Computed values

Ti2TaNb8 in C2/m
functional: r2SCAN meta-GGA
second-order elastic constant C44: 33.6 GPa
second-order elastic constant C55: 39.7 GPa
second-order elastic constant C66: 41.4 GPa
second-order elastic constant C15: 4.9 GPa
second-order elastic constant C25: -6.0 GPa
second-order elastic constant C35: 3.0 GPa

BaZnGa3 in I4mm
functional: r2SCAN meta-GGA
compression modulus: 53 GPa

strontium nitride fluoride in I4_1/amd
functional: r2SCAN meta-GGA
average volume per atom: 19 A^3/atom

HgNpGeI6 in P312
functional: HSE06 hybrid DFT
computed Eg^dir: 0.74 eV

Ca2Rh5AlSi2 in P4/mbm
functional: r2SCAN meta-GGA
reflectance at 450 nm: 42 %
reflectance at 550 nm: 51 %
reflectance at 633 nm: 54 %
reflectance at 650 nm: 53 %

Rh7Pt5 in C2/m
functional: r2SCAN meta-GGA
E_f: 0.0 eV/atom

LaCu2Ag2 in I4/mmm
functional: r2SCAN meta-GGA
L*: 79
CIELAB a*: 11
b*: 6
CIELAB chroma: 12

YRhTe in F-43m
functional: r²SCAN+SOC
r²SCAN energy gap with spin-orbit interaction: 0.54 eV

LiBi3O4Cl2 in Amm2
functional: r²SCAN shifted to the HSE06 gap+SOC
refractive index along the a axis at 589 nm: 2.35
index of refraction along b at a wavelength of 589 nm: 2.36
c-axis refractive index at 589 nm: 2.19

BaGa2Sn6 in P4/mmm
functional: r2SCAN meta-GGA
density of states at the Fermi energy: 0.45 per eV per atom

EuBiV2O8 in I-4m2
functional: r2SCAN meta-GGA
magnitude of the Eu spin magnetic moment with spin-orbit coupling: 5.91 Bohr magnetons

protactinium dioxide in Fm-3m
functional: r2SCAN meta-GGA
free-carrier plasma energy without interband screening: 3.15 eV
lowest plasmon energy: 2.02 eV
transparency window width above the plasmon energy: 0.00 eV
plasmonic quality factor −ε1/ε2 at 633 nm: 0.46
solar absorptance of an opaque sample: 54 %
daylight transmittance of a 10 nm film: 84 %